rev-vdW-DF2 predicts that gaseous Al2(dmae)2(Me)4 (from the crystal with space group Pccn, 4 formula units per primitive cell, hypothetical packing copied from the In analogue) has a magnitude of the molecular dipole of 0.00 D, a lowest harmonic vibrational frequency of 18 1/cm, an average Al-O bond distance of 1.908 Å, an average Al-C bond distance of 1.992 Å and an average Al-N bond distance of 2.310 Å.

scalar-relativistic r²SCAN gives an isolated pair of neutral Li and Si atoms (lowest electronic state found, positive if the Si end is positive) a μ(R = 0.05 Å) of -0.43 D, a μ(R = 0.07 Å) of -0.77 D, a μ(R = 0.1 Å) of -1.21 D, a μ(R = 0.125 Å) of -1.45 D, a μ(R = 0.15 Å) of -1.57 D and a μ(R = 0.2 Å) of -1.54 D.

ωB97M-V without VV10//ωB97X-D3(BJ) predicts that gaseous TiCl3 (name: titanium trichloride) has a permanent dipole moment (PDM) of 0.00 D.

ωB97M-V without VV10//ωB97X-D3(BJ) predicts that gaseous WO2(NEtMe)2 (name: bis(ethylmethylamido)dioxotungsten) has a permanent dipole moment (PDM) of 5.05 D.

PBE0-D3(BJ) gives gaseous AlCl2(OCH2CF3) a dipole moment of the molecule, μ of 3.22 D, an E(HOMO) of -8.86 eV, a calculated HOMO–LUMO gap of 8.23 eV, an E<sub>ZPE</sub> of 134.7 kJ/mol, an entropy at 298 K and standard pressure of 421 J/(mol K) and a harmonic vibrational frequency of the most intense IR band of 1238 1/cm.

ωB97M-V without VV10//ωB97X-D3(BJ) predicts that gaseous Mo(NtBu)2(NMe2)2 (name: bis(tert-butylimido)bis(dimethylamido)molybdenum) has a permanent dipole moment (PDM) of 0.42 D.

PBE0-D3(BJ) predicts that gaseous AuI has a dipole moment of the molecule, μ of 2.90 D, an E(HOMO) of -7.20 eV, a calculated HOMO–LUMO gap of 3.61 eV, an E<sub>ZPE</sub> of 1.3 kJ/mol, an entropy at 298 K and standard pressure of 270 J/(mol K) and a harmonic vibrational frequency of the most intense IR band of 209 1/cm.

PBE0-D3(BJ) predicts that gaseous [ZrPh4]2 has a dipole moment of the molecule, μ of 2.78 D, an E(HOMO) of -6.61 eV, a calculated HOMO–LUMO gap of 4.30 eV, an E<sub>ZPE</sub> of 1894.8 kJ/mol, an entropy at 298 K and standard pressure of 1110 J/(mol K) and a harmonic vibrational frequency of the most intense IR band of 3204 1/cm.

scalar-relativistic r²SCAN gives the Nb–Ba pair (neutral atoms, isolated) (lowest-lying state found, taken as positive with the positive pole at Ba) a μ(R = 0.8 Å) of 2.51 D, a μ(R = 0.9 Å) of 3.58 D, a μ(R = 1 Å) of 3.80 D, a μ(R = 1.1 Å) of 2.87 D, a μ(R = 1.2 Å) of 1.18 D and a μ(R = 1.3 Å) of 0.40 D.

PBE0-D3(BJ) predicts that gaseous SiF3(dmae) (dmae: 2-dimethylaminoethoxo) has a dipole moment of the molecule, μ of 6.62 D, an E(HOMO) of -8.40 eV, a calculated HOMO–LUMO gap of 7.94 eV, an E<sub>ZPE</sub> of 412.7 kJ/mol, an entropy at 298 K and standard pressure of 421 J/(mol K) and a harmonic vibrational frequency of the most intense IR band of 864 1/cm.

PBE0-D3(BJ) gives gaseous SnMe3(OtBu) a dipole moment of the molecule, μ of 1.64 D, an E(HOMO) of -6.96 eV, a calculated HOMO–LUMO gap of 6.54 eV, an E<sub>ZPE</sub> of 612.5 kJ/mol, an entropy at 298 K and standard pressure of 516 J/(mol K) and a harmonic vibrational frequency of the most intense IR band of 780 1/cm.

scalar-relativistic r²SCAN gives the Al–Sb pair (neutral atoms, isolated) (lowest-lying state found, taken as positive with the positive pole at Sb) a μ(R = 1.2 Å) of -0.85 D, a μ(R = 1.3 Å) of -1.01 D, a μ(R = 1.4 Å) of -1.22 D, a μ(R = 1.5 Å) of -1.46 D, a μ(R = 1.6 Å) of -1.70 D and a μ(R = 1.8 Å) of -2.14 D.

ωB97M-V without VV10//ωB97X-D3(BJ) gives gaseous Ru(CO)(NH3) (name: ammine(carbonyl)ruthenium) a permanent dipole moment (PDM) of 7.44 D.

ωB97X-D3(BJ) gives gaseous Ir(SiH2Cl)Cl2(CO)2 an electric dipole magnitude of 3.82 D.

ωB97X-D3(BJ) predicts that gaseous Ti(SiHCl2)Br3 has an electric dipole magnitude of 1.51 D.

ωB97M-V without VV10//ωB97X-D3(BJ) predicts that gaseous HOCl (name: hypochlorous acid) has a permanent dipole moment (PDM) of 1.54 D.